Calculated properties

| Formula | Space group | System | Theory | Remark | Result |
|---|---|---|---|---|---|
| amorphous SiO2 with 4.1 OH per nm² | - | band of the antisymmetric Si-O stretch of OH bonded to Si (mixed with the bend of OH bonded to Si; motion of the slab's own bonds; one mode per cell) at the reacting site after the step O-H* + SiMe3Cl → O-SiMe3* + HCl, 1.5 nm² cell | r2SCAN+rVV10 | one small patch, and a learned potential made the glass; the product may have lower forms | mean length of the stretching bonds 1.606 Å; Cartesian force constant between the bond's two atoms (along the bond) 30.0 eV/Å²; share of the named motion in the band 41 % |
| the aqueous cleavage of the Si-C bond of Si(OSiH3)(OH)2-CH3 (a cluster model of a low-k organosilicate) by HF | - | 3 further explicit waters, etchant at 1 mol/L, associative path | ωB97M-V/C-PCM//B3LYP-D4 | this method missed its lab check | Gibbs energy barrier at 25 °C (largest rise from the reactants or any minimum reached first) 170.2 kJ/mol; log10 of the Eyring rate per bond in s⁻¹ (25 °C, 1 mol/L of etchant) -17.0 |
| MgAl2 | I41/amd | r2SCAN structure | LAK + Boltzmann transport with a constant mean free path | the same calculation in r2SCAN missed its lab check | apparent carrier density from the size of the mean Hall coefficient at 295 K 47.8 ×10²² cm⁻³; Hall mobility at 295 K per nm of mean free path 0.168 cm²/(V s) |
| hydroxylated α-Al2O3(0001), with 15.3 bridging OH per nm² | - | band of the wag of SiH2 bonded to Cl and O (mixed with the scissor of SiH2 bonded to Cl and O; bend of OH bonded to two Al; one mode per cell) at the reacting site after the step O-H* + SiH2Cl2 → O-SiH2Cl* + HCl, 1.4 nm² cell | DFT (PBEsol) | not checked against measurements; the product may have lower forms | infrared intensity (per cell, field normal to the surface) 2.9 km/mol |
| B substituting for Si at the coincidence interface of C54 TiSi2(001) with Ti-terminated TiN(111) | - | most stable site, one solute atom per 1.38 nm², matched at 7:19 surface cells, rotated by 4.2°, TiN strained by -3.1% and -3.6%, with a the shortest axis and c the longest | r2SCAN meta-GGA | an idealized interface, with no sites tried inside the TiN; the host has moments that may be an artifact; the interface was relaxed in a higher electronic state | shortest B-Si distance from the solute 2.02 Å; shortest B-Ti distance from the solute 2.33 Å; Bader charge of the B solute -2.23 e; Voronoi volume of the B solute 10.3 Å³ |
| reaction Ta((CH3)3CN)(N(CH3)2)3* → Ta((CH3)3CN)(N(CH3)2)2* + N(CH3)2* on Si-terminated TaSi2(10-12) | - | - | harmonic transition-state theory on RPBE//rev-vdW-DF2 | the reactant is unbound in this method, so this means little | log10 of the forward rate constant in s⁻¹ (200 °C) 5.1; log10 of the forward rate constant in s⁻¹ (300 °C) 6.5; log10 of the forward rate constant in s⁻¹ (400 °C) 7.4 |
| EtOH adsorbed on Si(100)-(2×1), with one NH2 and one H on each dimer, and every NH2 on the same side of the row | - | adsorbed without dissociation, 0.85/nm² | RPBE-D3//r2SCAN+rVV10 | not checked against measurements | adsorption energy (negative if bound) -0.57 eV |
| the gas-phase dissociation HCOCl → HCO + Cl | - | - | PBE0-D3(BJ)//ωB97X-D3(BJ) | not checked against measurements | bond dissociation energy at 0 K 3.59 eV |
| amorphous Ga-Zn oxide (Ga:Zn = 1:5) | - | Zn atom (neighbours O at 1.97, 2.02 and 2.06 Å; H at 1.62 Å; nearest metal Zn at 2.69 Å; 1.62 Å from the defect) at interstitial H (charge -1; as H on metal; nearest metals Zn at 1.6 Å, Zn at 1.7 Å, Zn at 3.2 Å, Zn at 3.2 Å and Zn at 3.2 Å) | r2SCAN meta-GGA | not checked against measurements; a learned potential made the glass; usually not the lowest form at this charge; without the cell's charged background, about 0.2 eV higher per unit of positive charge; with the core hole its sign may differ | initial-state Zn 1s binding-energy shift (relative to its element's mean in the defect-free film) 0.57 eV; initial-state Zn 1s binding-energy shift (relative to the same atom without the defect) -0.02 eV |
| gaseous SbH(NH2) | - | name: amidohydridoantimony | ωB97M-V//ωB97X-D3(BJ) | not checked against measurements | adiabatic ionization energy 7.25 eV |
| gas-phase proton-transfer reaction GeCl4 + HCOOH → GeCl3OCHO + HCl | - | - | PBE0-D3(BJ)//ωB97X-D3(BJ) | - | reaction enthalpy at 298 K 38.6 kJ/mol |
| Re3N | P-6m2 | (0001) top surface, current along [11-20], single crystal with fully diffuse surfaces | r2SCAN + a Boltzmann size-effect model | not checked against measurements; its bulk resistivity comes from a calculation that missed its lab check | thin-film resistivity at 295 K (5 nm thick) 21.9 μΩ cm; thin-film resistivity at 295 K (10 nm thick) 19.4 μΩ cm; thin-film resistivity at 295 K (20 nm thick) 18.0 μΩ cm |
| the gas-phase reaction ZrCl4(PMe3) → ZrCl4 + PMe3 | - | - | ωB97M(2)//PBE0-D3(BJ) | not checked against measurements | bond dissociation enthalpy at 298 K 98.8 kJ/mol |
| the reaction SiHI* → SiH* + I* on Si-terminated hexagonal MoSi2(10-11) | - | - | RPBE//rev-vdW-DF2 | the surface itself rearranges | activation barrier from the adsorbed reactant 0.28 eV |
| α-PbO2-type TiO2 with 2 Dy substituted for Ti and 1 O vacancy per 8 formula units | - | energetically preferred among sampled configurations, mechanically free | r2SCAN+rVV10 | this method missed its lab check; the α-PbO2-type cell is probably only metastable; the α-PbO2-type cell is partly reconstructed; these methods wrongly put other TiO2 phases below rutile; the α-PbO2-type cell's phonons weren't tested | energy relative to the rutile phase -125.2 meV per formula unit |
| gas-phase dissociative electron attachment e⁻ + SnCl4(OMe2) → SnCl3(OMe2) + Cl⁻ | - | - | B2GP-PLYP-D3(BJ)//ωB97X-D3(BJ) | not checked against measurements | thermochemical threshold energy at 0 K -0.11 eV |
| bare Ru(0001) surface | - | reaction [C3H8N]* + Hf(NMe2)4 → NMe2* + [C3H8N]Hf(NMe2)3* (Hf(NMe2)4 = tetrakis(dimethylamido)hafnium) at a full inhibitor layer of trimethylamine (bound by NMe3 → C3H8N* + ½ H2; 3.2 per nm²), less one molecule per cell,, lateral cell area 1.57 nm², under 10 Pa of gas | transition-state theory on rev-vdW-DF2//r2SCAN+rVV10 | not checked against measurements; from a constrained structure, not a true saddle; with estimated vibrations | log10 of the rate constant of the reaction from the adsorbed state in s⁻¹ (250 °C) -0.8 |
| amorphous oxide of In and Zn in the atomic ratio 1:3 | - | Zn atom (bonded to 4 O; to 5 O without the defect; 3.18 Å from the defect) at interstitial H (charge -1; as H on metal; nearest metals Zn at 1.6 Å, Zn at 1.9 Å, In at 2.7 Å, Zn at 2.9 Å and Zn at 2.9 Å) | HSE06 on r2SCAN geometries | such values missed their lab check; a learned potential made the glass; usually not the lowest form at this charge; includes a lasting rearrangement of the glass | quadrupole coupling C_Q of ⁶⁷Zn 18.2 MHz |
| cubic RuAl | No. 221 | S randomly substituted for Al, defect-to-lattice-site ratio 6.1:100, corresponding to 12% of the aluminum positions | r2SCAN on PBEsol geometries | - | density of states at the Fermi level 0.59 states/(eV atom) |
| HCO* → CH* + O* on the Al-terminated Al3Ti(110) surface | - | - | rev-vdW-DF2 | this method missed its lab check | activation barrier from the adsorbed reactant 0.11 eV |
| wurtzite GaN | P63mc | Ge on N's site, charge 0, spin 1/2, about C1 symmetry, nucleus: Ga with 3 N at 1.93 to 1.96 Å and 1 Ge at 2.26 Å, 2.26 Å from the atom with the most spin | HSE06 hybrid DFT | the isotropic part lacks core polarization | isotropic ⁶⁹Ga hyperfine coupling a 31.6 MHz; axial ⁶⁹Ga hyperfine coupling b (A∥ = a + 2b) 15.5 MHz |
| the reaction CH3CNCH3* → CH3CNCH2* + H* on Al/Ir-terminated IrAl(110) | - | - | harmonic transition-state theory on optB88-vdW//rev-vdW-DF2 | the same calculation in rev-vdW-DF2 missed its lab check on barriers; a stray imaginary mode, so a lower structure may lie near | log10 of the forward rate constant in s⁻¹ (200 °C) 2.3; log10 of the forward rate constant in s⁻¹ (300 °C) 4.1; log10 of the forward rate constant in s⁻¹ (400 °C) 5.5; log10 of the backward rate constant in s⁻¹ (300 °C, per site at unit coverages) 7.2 |
| an isolated pair of neutral O and Zr atoms | - | lowest electronic state found, positive if the Zr end is positive | scalar-relativistic r2SCAN | - | dipole moment (1 Å apart) -3.29 D; dipole moment (1.1 Å apart) -2.38 D; dipole moment (1.2 Å apart) -1.30 D; dipole moment (1.3 Å apart) -0.17 D; dipole moment (1.4 Å apart) 0.92 D; dipole moment (1.5 Å apart) 1.92 D |
| gas-phase ion-pair formation e⁻ + Si(OH)3(OEt) → Si(OH)2(OEt)⁺ + OH⁻ + e⁻ | - | - | r2SCAN-D4//ωB97X-D3(BJ) | not checked against measurements | thermochemical threshold energy at 0 K 10.49 eV |
| C11b MoSi2(110)/TaN(111)/C11b MoSi2(110) junction with 7 atomic layers of Ta-terminated rock-salt TaN | - | stacking sequence from the bottom, 3:7:3 surface-cell match, coherency strain at most 3.3%, relative azimuthal rotation of close-packed rows between neighbours 19° then 19° | PBEsol + Landauer transport | the same calculation in r2SCAN missed its lab check on sharp joins of pure metals; an idealized interface; sensitive to the cell, as the crystal has few channels; a lower structure may exist | specific resistance 12.5 fΩ m²; mean electron reflection probability 60.8 %; Landauer conductance per area 0.04859 ×10¹⁵ S/m² |
| underdense amorphous InGaZnO4 of density 5.53 g/cm³ | - | Ga atom (bonded to 4 O; 3.60 Å from the defect) at interstitial H (charge +1; as a hydroxyl; nearest metals Zn at 2.5 Å, Zn at 2.5 Å, In at 2.8 Å, Zn at 3.4 Å and In at 3.5 Å) | HSE06 on r2SCAN geometries | such values missed their lab check; a learned potential made the glass | quadrupole coupling C_Q of ⁷¹Ga -23.5 MHz |
| perovskite modification of BaTiO3 | - | coherent epitaxial (001) film on SrVO3 substrate, space group P4mm, axes apc ≤ bpc | DFT-LDA | the same calculation in r2SCAN+rVV10 missed its lab check; the cell is polar, so this may be a frozen ferroelectric's response; r2SCAN+rVV10 missed a lab check of how strain shifts anatase's soft mode | soft-mode frequency along a 187 cm-1; soft-mode frequency along b 187 cm-1; soft-mode frequency along c 172 cm-1; soft-mode share of the ionic permittivity along a 0.11; soft-mode share of the ionic permittivity along b 0.11; soft-mode share of the ionic permittivity along c 0.57 |
| amorphous oxide of In and Ga in the atomic ratio 1:2 | - | In atom (neighbours O at 2.05, 2.05, 2.07 and 2.16 Å; nearest metal Ga at 3.15 Å; 2.72 Å from the defect) at an O vacancy (charge +1; the missing O was bonded to 2 In and 1 Ga; nearest metals Ga at 1.9 Å, In at 2.7 Å, Ga at 3.0 Å, Ga at 3.2 Å and In at 3.2 Å) | HSE06 on r2SCAN geometries | not checked against measurements; a learned potential made the glass; it may ionize in a larger cell; this method's Ga and In couplings were 30 to 70% too small in two measured radicals; the isotropic part lacks core polarization; this form is never the stable one in HSE06 | isotropic ¹¹⁵In hyperfine coupling 46.9 MHz; principal ¹¹⁵In hyperfine value (smallest in size) 45.8 MHz; principal ¹¹⁵In hyperfine value (middle in size) 45.9 MHz; principal ¹¹⁵In hyperfine value (largest in size) 49.0 MHz |
| Ta | Im-3m | free-standing 0.48 nm thick (111) film, 5 atomic layers, 300 K, current along [1-21] | PBEsol on rescaled r2SCAN geometries | not checked against measurements; functionals differ widely on its moments | ballistic conductance per width 5.14 G₀/nm; ballistic conductance per cross-sectional area 0.840 ×10¹⁵ S/m²; ratio to the bulk's ballistic conductance per area 0.465; ratio to the bulk's conductivity (at the same constant relaxation time) 0.271 |
| pristine InP(110) | - | reaction As (adatom) + P (top layer) → As (top layer) + P (adatom) (incorporation of an adatom), calculated in a cell of 1.47 square nanometers | HSE06-D3(BJ)//r2SCAN+rVV10 | its k-points omit Γ, so the gap may be too wide | calculated gap of the thin slab with its surface states (with As as an adatom) 1.48 eV; highest occupied level of the slab (with As as an adatom, relative to vacuum) -5.64 eV; lowest unoccupied level of the slab (with As as an adatom, relative to vacuum) -4.16 eV; calculated gap of the thin slab with its surface states (with As in the top layer, and the P atom that it displaced as an adatom nearby) 1.39 eV; highest occupied level of the slab (with As in the top layer, and the P atom that it displaced as an adatom nearby, relative to vacuum) -5.62 eV; lowest unoccupied level of the slab (with As in the top layer, and the P atom that it displaced as an adatom nearby, relative to vacuum) -4.23 eV |
| amorphous oxide with a metal composition of In:Ga:Zn = 5:1:6 | - | O atom (neighbours Zn at 1.90 Å (which has 4 O), Zn at 1.91 Å (4 O), Zn at 1.98 Å (4 O)), no defects, quench #3 | HSE06 ΔSCF on r2SCAN geometries | not checked against measurements; a learned potential made the glass | core-level O 1s binding-energy shift (relative to its element's mean in the defect-free film) 0.12 eV |
| β-Si3N4(0001) termination carrying 6.0 NH2 + 6.0 NH per nm² | - | N atom (in F5H5HfN3W; bonded to 2 H and Hf) of the adsorbed product of the step Hf-N-H* + WF6 → Hf-N-WF5* + HF (earlier: HfCl4 binds at N-H and loses Cl as HCl, then NH3 replaces the grafted group's Cl with NH2, releasing HCl (three times)), coverage = 0.67/nm2 | r2SCAN ΔSCF on r2SCAN+rVV10 geometries | its lab check passed, but had no case like this; the product may have lower forms | core-level N 1s binding energy (from the vacuum level of the adsorbate-free surface, calibrated to one measured line) 401.05 eV; core-level N 1s binding-energy shift (relative to the substrate's own line) 0.63 eV; initial-state part of the N 1s shift (relative to the substrate's own line) 0.05 eV; final-state (screening) part of the N 1s shift (relative to the substrate's own line) 0.58 eV |